Simulation summary

CoPtNi (P3m1), +3% biaxial strain in the (11-20) plane, other dimensions held | PBEsol | magnetic moment per atom: 0.9 Bohr magnetons per atom